amorphous InGaZnO4 quenched at 270 K/ps, In atom (neighbours O at 2.00, 2.05 and 2.15 Å; nearest metal Zn at 3.01 Å; 1.62 Å from the defect) with the most spin in its sphere at an O vacancy (charge +1; the missing O was bonded to 1 In and 3 Zn; nearest metals In at 1.6 Å, Zn at 1.9 Å, Zn at 2.3 Å, Zn at 2.4 Å and Ga at 3.6 Å)
functional: HSE06 on r2SCAN geometries
remark: a learned potential made the glass; this form is never the stable one in HSE06
net s spin on the atom (in its PAW sphere): 0.083 electrons
net p spin on the atom (in its PAW sphere): 0.076 electrons
net d spin on the atom (in its PAW sphere): 0.010 electrons

gallium zinc oxide (amorphous, 1 Ga per 2 Zn), Zn atom (neighbours O at 1.92, 2.00, 2.02 and 2.04 Å; nearest metal Zn at 2.74 Å; 2.19 Å from the defect) at an O vacancy (charge +1; the missing O was bonded to 1 Ga and 3 Zn; nearest metals Zn at 1.6 Å, Zn at 1.9 Å, Zn at 2.2 Å, Ga at 3.2 Å and Zn at 3.2 Å)
functional: LAK on r2SCAN geometries
remark: a learned potential made the glass; this form is never the stable one in HSE06
net s spin on the atom (in its PAW sphere): 0.003 electrons
net p spin on the atom (in its PAW sphere): 0.006 electrons
net d spin on the atom (in its PAW sphere): 0.013 electrons